| Formula | Space group | Case | Functional | Remark | CBM depth below vacuum [eV] |
|---|---|---|---|---|---|
| TaWN₂ | P3m1, No. 156 | (112̄0)-oriented surface, slab thickness = 7.5 Å | r²SCAN | - | 3.77 |
| magnesium difluoride | - | thin film exposing the (110) face, thickness ~10 Å, Cl replacing the outermost F atoms | HISS | - | 2.94 |
| HgZnSeTe | Pmn21 | (100) surface, 8.5 Å film | TM | - | 4.01 |
| Tl₂SeCl₂Br₄ | I4/m, No. 87 | (101)-oriented surface, slab thickness = 17.4 Å | EV93 | - | 4.11 |
| In₃Ga₃STe₅ | Cm, No. 8 | freestanding sheet, 1-layer | SOGGA | doubtful | 3.94 |
| K₄InBr₅ | I4/m, No. 87 | (001)-oriented surface, slab thickness = 9.8 Å | PBEsol+D3 | - | 1.98 |
| WMoSe₂Te₂ | Cm, No. 8 | freestanding sheet, 3-layer stack | rVV10 | doubtful | 4.06 |
| tristrontium diarsenide | P3̄m1, No. 164 | (0001)-oriented surface, slab thickness = 13.5 Å | TASK | - | 0.70 |
| Ba₄BiI₅ | Immm, No. 71 | (100)-oriented surface, slab thickness = 5.2 Å | BEEF-vdW | - | 2.73 |
| FrNaH₂ | P4/nmm, No. 129 | (100)-oriented surface, slab thickness = 13.5 Å | HSE | - | 0.84 |
| beta-SrHN | - | (010)-oriented surface, slab thickness = 7.8 Å | r²SCAN | - | 1.47 |
| SrZn₂F₆ | P3̄1m, No. 162 | (112̄0)-oriented surface, slab thickness = 5.3 Å | HISS | - | 2.34 |